Calculated properties

With r2SCAN+rVV10, we obtain for trigonal Mg<sub>3</sub>Pd<sub>4</sub>Al<sub>2</sub>(10-11) surface (P-3m1) (10.3-Å-thick slab) (remark: doubtful: it includes the strain energy of another functional's geometry) a surface energy of 1.8 J/m2.

Calculations on the (110) surface of Mg3Ir2Ag (P4/mmm) (11.2 Å film) with DFT-HSE06 (remark: doubtful: it includes the strain energy of another functional's geometry) yield a surface energy of 1.6 J/m2.

Calculations on the (001) surface of Ti3CuGa3 (C2/m) (13.4 Å film) with DFT (LDA) (remark: doubtful: it includes the strain energy of another functional's geometry) yield a surface energy of 2.1 J/m2.

With r2SCAN+D4, we obtain for the (001) surface of Sr2NF (Fd-3m) (7.9 Å film) a surface energy of 0.6 J/m2.

With DFT-HSE06, we obtain for cubic TiTaMoRh(110) surface (F-43m) (11.1-Å-thick slab) (remark: doubtful: it includes the strain energy of another functional's geometry) a surface energy of 2.9 J/m2.

Calculations on the (10-11) surface of La2Pd6In (P-3m1) (11.6 Å film) with DFT-HSE06 (remark: doubtful: it includes the strain energy of another functional's geometry) yield a surface energy of 1.1 J/m2.

Calculations on tetragonal Pd<sub>5</sub>Au<sub>2</sub>Te(100) surface (I4/mmm) (6.1-Å-thick slab) with DFT-PBEsol yield a surface energy of 1.4 J/m2.

With WC, we obtain for tetragonal Sc<sub>2</sub>TiAs<sub>3</sub>(110) surface (I4/mmm) (5.3-Å-thick slab) (remark: doubtful: it includes the strain energy of another functional's geometry) a surface energy of 0.8 J/m2.